| Formula | System | Theory | Magnetisation integrated within the O's atomic spheres at t = 5.49 fs [μ_B] | Magnetisation integrated within the O's atomic spheres at t = 12.89 fs [μ_B] | Magnetisation integrated within the O's atomic spheres at t = 23.46 fs [μ_B] | Magnetisation integrated within the O's atomic spheres at t = 35.08 fs [μ_B] | Magnetisation integrated within the O's atomic spheres at t = 51.68 fs [μ_B] |
|---|---|---|---|---|---|---|---|
| initially bare cubic TaN(100), then modified (added O: 1.3 per nm²) | recoil ejection of O from the surface, kick along the outward normal to the O atom, which has 1 O-Ta bond to the surface and is outermost, 0.77 nm² cell at 0 K, one trajectory after a recoil of 9.124 eV | r2SCAN molecular dynamics | 0.00 | 0.92 | 1.16 | 1.27 | 1.31 |